Computed values

Compound; Case; Theory; Remark; Result
gaseous W(O)H; name: hydridooxotungsten; binary-encounter-Bethe (BEB) theory on G0W0 levels//ωB97X-D3(BJ); not checked against measurements; "total EI cross section (70 eV) 7.75 Å²; total EI cross section (100 eV) 7.51 Å²; total EI cross section (200 eV) 6.02 Å²; total EI cross section (500 eV) 3.58 Å²; total EI cross section (1000 eV) 2.19 Å²"
gaseous C(OH); name: hydroxocarbon; binary-encounter-Bethe (BEB) theory on G0W0 levels//ωB97X-D3(BJ); not checked against measurements; "total EI cross section (70 eV) 3.83 Å²; total EI cross section (100 eV) 3.84 Å²; total EI cross section (200 eV) 3.19 Å²; total EI cross section (500 eV) 1.95 Å²; total EI cross section (1000 eV) 1.20 Å²"
gaseous AsH2(NiPr2); name: (diisopropylamino)arsine; binary-encounter-Bethe (BEB) theory on G0W0 levels//ωB97X-D3(BJ); not checked against measurements; "total EI cross section (70 eV) 25.1 Å²; total EI cross section (100 eV) 24.1 Å²; total EI cross section (200 eV) 18.8 Å²; total EI cross section (500 eV) 10.8 Å²; total EI cross section (1000 eV) 6.51 Å²"
gaseous MoCl3(NMe2); name: trichloro(dimethylamido)molybdenum; binary-encounter-Bethe (BEB) theory on G0W0 levels//ωB97X-D3(BJ); not checked against measurements; "total EI cross section (70 eV) 24.0 Å²; total EI cross section (100 eV) 23.1 Å²; total EI cross section (200 eV) 18.1 Å²; total EI cross section (500 eV) 10.5 Å²; total EI cross section (1000 eV) 6.31 Å²"
gaseous PH(NEt2)2; name: bis(diethylamino)phosphine; binary-encounter-Bethe (BEB) theory on G0W0 levels//ωB97X-D3(BJ); not checked against measurements; "total EI cross section (70 eV) 33.0 Å²; total EI cross section (100 eV) 31.9 Å²; total EI cross section (200 eV) 25.0 Å²; total EI cross section (500 eV) 14.5 Å²; total EI cross section (1000 eV) 8.73 Å²"
gaseous LaCl2(NEtMe); name: dichloro(ethylmethylamido)lanthanum; binary-encounter-Bethe (BEB) theory on G0W0 levels//ωB97X-D3(BJ); not checked against measurements; "total EI cross section (70 eV) 24.3 Å²; total EI cross section (100 eV) 23.3 Å²; total EI cross section (200 eV) 18.0 Å²; total EI cross section (500 eV) 10.4 Å²; total EI cross section (1000 eV) 6.23 Å²"
gaseous MoCl5(SMe); name: pentachloro(methanethiolato)molybdenum; binary-encounter-Bethe (BEB) theory on Hartree-Fock orbitals with an ωB97M-V threshold; "not checked against measurements; its ionization threshold is unsure; spin-contaminated"; "total EI cross section (70 eV) 24.7 Å²; total EI cross section (100 eV) 23.9 Å²; total EI cross section (200 eV) 18.8 Å²; total EI cross section (1000 eV) 6.55 Å²"
gaseous AsH2(OSiMe3); name: (trimethylsiloxy)arsine; binary-encounter-Bethe (BEB) theory on G0W0 levels//ωB97X-D3(BJ); not checked against measurements; "total EI cross section (70 eV) 19.2 Å²; total EI cross section (100 eV) 18.4 Å²; total EI cross section (200 eV) 14.3 Å²; total EI cross section (500 eV) 8.25 Å²; total EI cross section (1000 eV) 4.96 Å²"
gaseous SiH3Ph; name: phenylsilane; binary-encounter-Bethe (BEB) theory on G0W0 levels//ωB97X-D3(BJ); not checked against measurements; "total EI cross section (70 eV) 18.4 Å²; total EI cross section (100 eV) 17.6 Å²; total EI cross section (200 eV) 13.6 Å²; total EI cross section (500 eV) 7.84 Å²; total EI cross section (1000 eV) 4.72 Å²"
gaseous BMe2(SMe); name: (methanethiolato)dimethylborane; binary-encounter-Bethe (BEB) theory on G0W0 levels//ωB97X-D3(BJ); not checked against measurements; "total EI cross section (70 eV) 15.6 Å²; total EI cross section (100 eV) 14.9 Å²; total EI cross section (200 eV) 11.5 Å²; total EI cross section (500 eV) 6.56 Å²; total EI cross section (1000 eV) 3.93 Å²"
gaseous SiEt2; name: diethylsilicon; binary-encounter-Bethe (BEB) theory on G0W0 levels//ωB97X-D3(BJ); not checked against measurements; "total EI cross section (70 eV) 16.4 Å²; total EI cross section (100 eV) 15.6 Å²; total EI cross section (200 eV) 11.9 Å²; total EI cross section (500 eV) 6.76 Å²; total EI cross section (1000 eV) 4.05 Å²"
gaseous TeH(SMe); name: hydrido(methanethiolato)tellurium; binary-encounter-Bethe (BEB) theory on G0W0 levels//ωB97X-D3(BJ); not checked against measurements; "total EI cross section (70 eV) 13.2 Å²; total EI cross section (100 eV) 12.2 Å²; total EI cross section (200 eV) 8.96 Å²; total EI cross section (500 eV) 4.96 Å²; total EI cross section (1000 eV) 2.93 Å²"
gaseous SnBr3; name: tin tribromide; binary-encounter-Bethe (BEB) theory on G0W0 levels//ωB97X-D3(BJ); not checked against measurements; "total EI cross section (70 eV) 16.7 Å²; total EI cross section (100 eV) 15.4 Å²; total EI cross section (200 eV) 11.3 Å²; total EI cross section (500 eV) 6.21 Å²; total EI cross section (1000 eV) 3.66 Å²"
gaseous CHBr2; name: dibromomethyl radical; binary-encounter-Bethe (BEB) theory on G0W0 levels//ωB97X-D3(BJ); not checked against measurements; "total EI cross section (70 eV) 10.9 Å²; total EI cross section (100 eV) 10.2 Å²; total EI cross section (200 eV) 7.68 Å²; total EI cross section (500 eV) 4.32 Å²; total EI cross section (1000 eV) 2.57 Å²"
gaseous COI2; name: diiodooxocarbon; binary-encounter-Bethe (BEB) theory on G0W0 levels//ωB97X-D3(BJ); not checked against measurements; "total EI cross section (70 eV) 13.4 Å²; total EI cross section (100 eV) 12.6 Å²; total EI cross section (200 eV) 9.54 Å²; total EI cross section (500 eV) 5.41 Å²; total EI cross section (1000 eV) 3.23 Å²"
gaseous ZrCpF3; name: (cyclopentadienyl)trifluorozirconium; binary-encounter-Bethe (BEB) theory on G0W0 levels//ωB97X-D3(BJ); not checked against measurements; "total EI cross section (70 eV) 17.8 Å²; total EI cross section (100 eV) 18.1 Å²; total EI cross section (200 eV) 15.3 Å²; total EI cross section (500 eV) 9.47 Å²; total EI cross section (1000 eV) 5.87 Å²"
gaseous MgCp(SiH3); name: (cyclopentadienyl)(silyl)magnesium; binary-encounter-Bethe (BEB) theory on Hartree-Fock orbitals with an ωB97M-V threshold; not checked against measurements; "total EI cross section (70 eV) 17.9 Å²; total EI cross section (100 eV) 16.9 Å²; total EI cross section (200 eV) 12.9 Å²; total EI cross section (500 eV) 7.31 Å²; total EI cross section (1000 eV) 4.37 Å²"
gaseous SeHPh; name: hydrido(phenyl)selenium; binary-encounter-Bethe (BEB) theory on G0W0 levels//ωB97X-D3(BJ); not checked against measurements; "total EI cross section (70 eV) 18.8 Å²; total EI cross section (100 eV) 17.9 Å²; total EI cross section (200 eV) 13.8 Å²; total EI cross section (500 eV) 7.92 Å²; total EI cross section (1000 eV) 4.76 Å²"
gaseous Mo(PF3)5; name: pentakis(trifluorophosphine)molybdenum; binary-encounter-Bethe (BEB) theory on G0W0 levels//ωB97X-D3(BJ); not checked against measurements; "total EI cross section (70 eV) 33.1 Å²; total EI cross section (100 eV) 34.8 Å²; total EI cross section (200 eV) 31.1 Å²; total EI cross section (500 eV) 20.2 Å²; total EI cross section (1000 eV) 12.7 Å²"
gaseous GeH(NH2); name: amidohydridogermanium; binary-encounter-Bethe (BEB) theory on G0W0 levels//ωB97X-D3(BJ); not checked against measurements; "total EI cross section (70 eV) 7.20 Å²; total EI cross section (100 eV) 6.74 Å²; total EI cross section (200 eV) 5.07 Å²; total EI cross section (500 eV) 2.86 Å²; total EI cross section (1000 eV) 1.71 Å²"
gaseous CoF(NH2); name: amidofluorocobalt; binary-encounter-Bethe (BEB) theory on G0W0 levels//ωB97X-D3(BJ); not checked against measurements; "total EI cross section (70 eV) 7.37 Å²; total EI cross section (100 eV) 7.67 Å²; total EI cross section (200 eV) 6.93 Å²; total EI cross section (500 eV) 4.63 Å²; total EI cross section (1000 eV) 2.98 Å²"
gaseous MgCp(SMe); name: (cyclopentadienyl)(methanethiolato)magnesium; binary-encounter-Bethe (BEB) theory on G0W0 levels//ωB97X-D3(BJ); not checked against measurements; "total EI cross section (70 eV) 22.1 Å²; total EI cross section (100 eV) 21.0 Å²; total EI cross section (200 eV) 16.0 Å²; total EI cross section (500 eV) 9.12 Å²; total EI cross section (1000 eV) 5.46 Å²"
gaseous Hdmap; name: 1-dimethylamino-2-propanol; binary-encounter-Bethe (BEB) theory on G0W0 levels//ωB97X-D3(BJ); not checked against measurements; "total EI cross section (70 eV) 18.6 Å²; total EI cross section (100 eV) 18.3 Å²; total EI cross section (200 eV) 14.7 Å²; total EI cross section (500 eV) 8.72 Å²; total EI cross section (1000 eV) 5.30 Å²"
gaseous TiCpCl3; name: trichloro(cyclopentadienyl)titanium; binary-encounter-Bethe (BEB) theory on G0W0 levels//ωB97X-D3(BJ); not checked against measurements; "total EI cross section (70 eV) 25.3 Å²; total EI cross section (100 eV) 24.4 Å²; total EI cross section (200 eV) 19.1 Å²; total EI cross section (500 eV) 11.1 Å²; total EI cross section (1000 eV) 6.71 Å²"
gaseous SiCl2(thf); name: dichloro(tetrahydrofuran)silicon; binary-encounter-Bethe (BEB) theory on G0W0 levels//ωB97X-D3(BJ); not checked against measurements; "total EI cross section (70 eV) 22.9 Å²; total EI cross section (100 eV) 22.0 Å²; total EI cross section (200 eV) 17.2 Å²; total EI cross section (500 eV) 9.93 Å²; total EI cross section (1000 eV) 5.98 Å²"
gaseous Zr(OMe)4; name: tetramethoxozirconium; binary-encounter-Bethe (BEB) theory on G0W0 levels//ωB97X-D3(BJ); not checked against measurements; "total EI cross section (70 eV) 24.4 Å²; total EI cross section (100 eV) 24.3 Å²; total EI cross section (200 eV) 19.9 Å²; total EI cross section (500 eV) 12.0 Å²; total EI cross section (1000 eV) 7.33 Å²"
gaseous SbPhCl2; name: dichloro(phenyl)antimony; binary-encounter-Bethe (BEB) theory on G0W0 levels//ωB97X-D3(BJ); not checked against measurements; "total EI cross section (70 eV) 25.2 Å²; total EI cross section (100 eV) 24.0 Å²; total EI cross section (200 eV) 18.4 Å²; total EI cross section (500 eV) 10.6 Å²; total EI cross section (1000 eV) 6.33 Å²"
gaseous InCl(NEt2); name: chloro(diethylamido)indium; binary-encounter-Bethe (BEB) theory on G0W0 levels//ωB97X-D3(BJ); not checked against measurements; "total EI cross section (70 eV) 22.5 Å²; total EI cross section (100 eV) 21.8 Å²; total EI cross section (200 eV) 17.3 Å²; total EI cross section (500 eV) 10.2 Å²; total EI cross section (1000 eV) 6.21 Å²"
gaseous ZnCl(NC4H8); name: chloro(pyrrolidino)zinc; binary-encounter-Bethe (BEB) theory on G0W0 levels//ωB97X-D3(BJ); not checked against measurements; "total EI cross section (70 eV) 19.2 Å²; total EI cross section (100 eV) 18.9 Å²; total EI cross section (200 eV) 15.5 Å²; total EI cross section (500 eV) 9.47 Å²; total EI cross section (1000 eV) 5.88 Å²"
gaseous VCl3(NiPr2); name: trichloro(diisopropylamido)vanadium; binary-encounter-Bethe (BEB) theory on Hartree-Fock orbitals with an ωB97M-V threshold; "not checked against measurements; its ionization threshold is unsure"; "total EI cross section (70 eV) 28.4 Å²; total EI cross section (100 eV) 27.9 Å²; total EI cross section (200 eV) 22.3 Å²; total EI cross section (500 eV) 13.2 Å²; total EI cross section (1000 eV) 8.00 Å²"